Calculated properties

Within DFT (r2SCAN), diffusion of the N self-interstitial along the Σ13 (31-40) twin boundary in WC-type TaN (remark: not checked against measurements) is found to have a defect formation energy at the boundary minus that of the same defect in bulk TaN of -5.19 eV.